HSE06 run on wurtzite GaN, arsenic substituting for nitrogen paired with calcium substituting for gallium, charge 0, spin 1/2, about C3v symmetry, nucleus: N with 3 Ga at 1.88 to 1.91 Å and 1 Ca at 2.19 Å, 3.52 Å from the atom with the most spin, mean of 3 alike finished: integrated p spin density inside the atomic PAW sphere = 0.013 electrons